AlPO$_4$ [No. 82], under 4 GPa
functional: GW (G0W0 from PBEsol)
calculated smallest valence-to-conduction band gap at the same k-point: 9.526 eV

cuprite Cu$_2$O, uniaxial ε_[001] = +1.5%, ε$_⊥$ = 0
functional: HSE03
calculated band-gap energy: 1.77 eV
measured: unstrained Cu2O (cuprite, Pn-3m): band gap = 2.1 eV